ωB97X-D3(BJ) gives NiCl2 + SiH2Cl2 → NiHCl + SiHCl3 (gas-phase ligand exchange) a transition-state entropy at 298 K and 1 bar (relative to the separated reactants, triplet path, step 2 of 2) of -153.9 J/(mol K) and a zero-point contribution to the transition-state enthalpy (relative to the separated reactants, triplet path, step 2 of 2) of -0.2 kJ/mol.
r2SCAN on r2SCAN+rVV10 geometries gives an O atom (in CH2O; bonded to C, and to 2 Al of the surface) of the adsorbed product of the step OMe* → H2C=O* + H* (earlier: OMe is adsorbed alone) on adsorbate-free Al(111) (adsorbed at a surface density of 0.91 × 10¹⁴ per cm²) (remark: the product may have lower forms) a Bader charge of O (ground state) of -1.48 e, a Bader charge of O (with the core hole, counting its charge) of -0.92 e and an adsorbate's gain of Bader electrons with the core hole (which overstates the charge transfer) of 0.39.
LAK on r2SCAN geometries predicts that an O atom (bonded to 3 In and 1 Ga; 3.53 Å from the defect) at interstitial H (charge -1; as a hydroxyl; nearest metals Ga at 2.5 Å, In at 2.6 Å, In at 2.7 Å, Ga at 2.8 Å and In at 3.5 Å) in amorphous InGaO_x (In/Ga = 2/1) (remark: such values missed their lab check; a learned potential made the glass; it may ionize in a larger cell; metals trap two of the electrons, and in HSE06 such forms are almost never as stable as charge +1) has a quadrupole coupling C_Q of ¹⁷O of 2.38 MHz.
rev-vdW-DF2 gives O2 on Rh(111) with 3.0 preadsorbed PF3 per nm² (surface cell area 1.01 nm²) (remark: this method missed its lab check on clean surfaces) an adsorption energy (negative if bound) of -1.69 eV.
binary-encounter-Bethe (BEB) theory on G0W0 levels//ωB97X-D3(BJ) gives gaseous GeCp2 (name: bis(cyclopentadienyl)germanium) (remark: not checked against measurements) an electron energy at the peak of the ionization cross section of 67 eV.
r2SCAN ΔSCF on HSE06 geometries predicts that an N atom (bonded to 1 Si at 1.87 Å, 1 Al at 1.90 Å and 2 Ga at 1.96 to 1.98 Å; 0.0 Å from the defect's centre; 0.7 Å into the Al0.25Ga0.75N from the interface at the N face (000-1) of Al0.25Ga0.75N) at an N dangling bond (backed by two Ga and one Al) (charge -1; 0.7 Å into the Al0.25Ga0.75N from the interface at the N face (000-1) of Al0.25Ga0.75N) in a stack of Al0.25Ga0.75N with Si3N4 films on its polar faces (remark: atoms' shifts narrowly missed their lab check; one small model of the interface; the defect has rebonded away from its first site) has a core-level N 1s binding-energy shift (relative to the mean line inside the Al0.25Ga0.75N without the defect) of -0.02 eV.
ωB97M-V/SMD//B3LYP-D4 with no outer waters predicts that the aqueous conversion of [Ce(H3SiO4)2(OH)(H2O)4] (distorted capped trigonal prismatic, doublet, ligand bound by 2 O, protonated at O ×6) to [Ce(H2SiO4)(H3SiO4)(H2O)5] (dodecahedral, doublet, ligand bound by 3 O, protonated at O ×5) (balanced by liquid water; ligand, in any protonation state: silicate) (remark: not checked against measurements) has a standard Gibbs energy change at 25 °C of 14.4 kJ/mol.
r2SCAN+rVV10 on rescaled rev-vdW-DF2 geometries predicts that atomic phosphorus on Mo(111) (most favorable site, 1.9 P atoms nm⁻²) (remark: the same calculation in rev-vdW-DF2 missed its lab check on pure metals) has an adsorption energy (P taken from gaseous PH3 minus 3/2 H2, negative if exothermic) of -2.72 eV.
r2SCAN+rVV10 on r2SCAN geometries gives In_i in amorphous La2Si2O7 (ground-state site in each structural model, averaged over models) (remark: not checked against measurements; a learned potential made the glass) a transition level above valence band (+3/+1) of 2.10 eV and a transition level above valence band (+1/0) of 3.99 eV.
rev-vdW-DF2//r2SCAN+rVV10 gives the removal of one surface atom as SiF4(g) on Si(111), each top Si atom capped by one F, after adsorption of 1.7 F nm⁻² (1.15 nm² surface cell) (remark: not checked against measurements; a rebuilt layer, which a real surface needn't reach; an upper bound; its electronic state is in doubt) a removal energy (at the easiest site found, with any ligands taken from the surface) of 1.31 eV.
r2SCAN gives a Zn atom (bonded to 5 O; 2.41 Å from the defect) at interstitial H (charge +1; as a hydroxyl; nearest metals Zn at 2.4 Å, Zn at 2.4 Å, Zn at 2.4 Å, Zn at 2.6 Å and In at 2.7 Å) in amorphous InGaZnO_x (In/Ga/Zn molar ratio 1/1/4) (remark: not checked against measurements; a learned potential made the glass; includes a lasting rearrangement of the glass; without the cell's charged background, about 0.2 eV higher per unit of positive charge; with the core hole its sign may differ) an initial-state Zn 1s binding-energy shift (relative to its element's mean in the defect-free film) of 0.02 eV and an initial-state Zn 1s binding-energy shift (relative to the same atom without the defect) of -0.10 eV.
RPBE predicts that a 4-atom Mg cluster on Ru(0001) (lowest form found, unreacted with the surface) (remark: the same calculation in r2SCAN+rVV10 missed its lab check) has a binding energy per atom against isolated adatoms (positive if bound) of -0.07 eV, an energy per atom relative to the bulk metal of -0.57 eV, a binding energy per atom against free atoms (positive if bound) of 1.91 eV and an energy to split into adsorbed clusters of 2 and 2 atoms of -0.14 eV.
r2SCAN+rVV10//rev-vdW-DF2 predicts that CH3CHCH3(ads) → CH3CCH3(ads) + H(ads) on tetragonal MoSi2(110) (Mo/Si termination) (remark: the same calculation in rev-vdW-DF2 missed its lab check) has an activation barrier from the adsorbed reactant of 0.81 eV.
HSE06 gives the H-Zr pair (H_{i}–Zr_{Al}) in corundum (aluminum(III) oxide) (charge -2, spin 1, about C3 symmetry, nucleus: O with 4 Al at 1.84 to 2.00 Å, 3.21 Å from the atom with the most spin, mean of 3 alike) a principal ¹⁷O hyperfine value (smallest in size) of -8.39 MHz, a principal ¹⁷O hyperfine value (middle in size) of -8.57 MHz, a principal ¹⁷O hyperfine value (largest in size) of -11.0 MHz and a core-polarization part of the isotropic ¹⁷O hyperfine coupling of 0.34 MHz.
PBEsol on HSE06 geometries gives the Si-Ga pair (Si_{Ge}–Ga_{Ge}) in rutile germanium(IV) oxide (space group P4_2/mnm, #136) (charge 0, spin 1/2, about Cs symmetry, nucleus: Ge with 6 O at 1.88 to 1.93 Å, 4.29 Å from the atom with the most spin) a quadrupole coupling eQVzz/h of ⁷³Ge of 13.2 MHz and a net spin on the atom (in its Voronoi cell) of -0.001 electrons.
PBE0-D3(BJ)//ωB97X-D3(BJ) predicts that the product complex of the gas-phase ligand exchange Ti(N(CH3)2)2Cl2 + Al(CH3)3 → Ti(N(CH3)2)2(CH3)Cl + Al(CH3)2Cl (S = 0) (remark: not checked against measurements) has an enthalpy at 298 K relative to the separated reactants of -96.4 kJ/mol.
rev-vdW-DF2 gives an ordered monolayer of the thiol C10H5F17S (R-SH → RS* + H*, R = 1H,1H,2H,2H-perfluorodecyl, H* on a surface anion) on bare rutile TiO2(110) (2.61 molecules per nm², 1 per cell) (remark: not checked against measurements; sensitive to the slab's thickness) a reaction energy per molecule (from the uncoated surface and the gas, negative if favourable) of -1.49 eV and a reaction energy per area (from the uncoated surface and the gas, negative if favourable) of -3.9 eV/nm².
DD-PBE0 on HSE06 geometries predicts that F on O's site next to Zr on Y's site in cubic Y2O3 (space group Ia-3) (charge +1, spin 1/2, on the Y site with 6 O at a mean 2.28 Å, about C1 symmetry, nucleus: O with 4 Y at 2.24 to 2.32 Å, 3.9 Å from the atom with the most spin) has an isotropic ¹⁷O hyperfine coupling a of -8.54 MHz, an axial ¹⁷O hyperfine coupling b (A∥ = a + 2b) of -1.93 MHz, a quadrupole coupling eQVzz/h of ¹⁷O of -0.66 MHz and a net spin on the atom (in its Voronoi cell) of 0.032 electrons.
r2SCAN+rVV10 predicts that SiHMe3 adsorbed on fluorinated wurtzite ZnO(10-10), with 11.9 F per nm² (coverage 0.75 × 10¹⁴ cm⁻², molecular state) (remark: the surface is metastable, as it has a lower form) has a deformation energy of the surface of 0.25 eV, a deformation energy of the adsorbate of 0.08 eV, an interaction energy of the deformed adsorbate and surface of -1.05 eV and a nonlocal dispersion term of the adsorption energy of -0.35 eV.
TASK predicts that V_N near the a-Al2O3/a-Si3N4 interface (a-Si3N4 side, 1.8 Å from interface 2, site with 3 Si nearest neighbors) (remark: one site in one model; the same calculation in HSE06 missed its lab check) has an effective correlation energy U (charge +2) of -0.76 eV, an effective correlation energy U (charge +1) of 2.29 eV and an effective correlation energy U (charge 0) of 0.25 eV.
DD-r2SCAN predicts that the Sr-Nb pair (Sr_{Zr}–Nb_{Zr}) in monoclinic zirconium(IV) oxide (space group P2_1/c, #14) (ground-state configuration in each charge state) (remark: the pair may not be bound; the supercell may bias an open shell's anisotropy; not checked against measurements) has a lowest principal value of the elastic dipole (positive if it expands the crystal) (charge -3, Fermi level at the valence band top) of 13.4 eV, a middle principal value of the elastic dipole (positive if it expands the crystal) (charge -3, Fermi level at the valence band top) of 19.2 eV and a highest principal value of the elastic dipole (positive if it expands the crystal) (charge -3, Fermi level at the valence band top) of 30.9 eV.
rev-vdW-DF2 predicts that the reaction Hf(NH3)Br3* → Hf(NH2)Br3* + H* on Hf/N-terminated HfN(100) (remark: the barrier may be too low, as DFT didn't follow the whole path) has a N-H distance in the transition state (breaking bond) of 1.29 Å, a magnitude of the transition state's imaginary frequency (rigid slab) of 1162 cm-1, a net Bader charge on the adsorbate in the transition state of -0.74 e and a zero-point correction to the forward barrier of -0.17 eV.
HSE06 gives Be on Si's site next to P on C's site in 4H-SiC (space group P63mc) (4H polytype, charge 0, spin 1/2, on the hexagonal site of Si and the quasi-cubic site of C, about C1 symmetry, nucleus: C with 4 Si at 1.88 to 1.90 Å, 3.27 Å from the atom with the most spin) a principal ¹³C hyperfine value (smallest in size) of 2.05 MHz, a principal ¹³C hyperfine value (middle in size) of 2.12 MHz, a principal ¹³C hyperfine value (largest in size) of 13.9 MHz and a core-polarization part of the isotropic ¹³C hyperfine coupling of -4.35 MHz.
PBE0-D3(BJ) on r2SCAN+rVV10 geometries gives the reaction S-S + CH3OH → S-OCH3 + H-S of one molecule with one S-S bond in GeS2 in non-crystalline form (minimum over the sampled bonds of this type) (remark: the same calculation in r2SCAN+rVV10 missed its lab check on reaction energies; a learned potential made the glass) a reaction energy (from the free gas and the empty glass, negative if favourable) of 0.56 eV.